Computed values

| Compound | Symmetry | Case | Theory | Total magnetization of the cell [μB] | Maximum spin magnetic moment on a single atom [μB] |
|---|---|---|---|---|---|
| Tl2ZrBr6 | R-3 | Cd substituting for Tl, 1 in 8 | HLE17 | 1 | 0.282 |